Calculated properties

| Compound | Symmetry | System | Method | Result |
|---|---|---|---|---|
| NiAs-type SnCu | - | shear strain of +1.5% between the [0001] and [112̄0] directions | PET-OMAD-S (machine-learned potential) | lowest zone-center optical phonon frequency (negative if imaginary) 113.6 cm^-1 |
| Sr3Bi2Se6 | R-3m | - | MACE-MPA-0+D3(BJ) (machine-learned potential) | cell volume per atom 29.4 Å³/atom |